Simulation summary

Task: estimate the hybrid DFT (HSE06) result for LiCuRuBr6 in R3, #146.
Answer: calculated band gap 0.00 eV

Q: What does r2SCAN-L give for a (11-20)-oriented BaGeAs surface in P-6m2, #187 (18.3 Å film)?
A: The calculated band gap is 0.00 eV.